When CaBi₂O₆ [P-31m, trigonal] is calculated with HSE, the E_f is -1.3 eV per atom.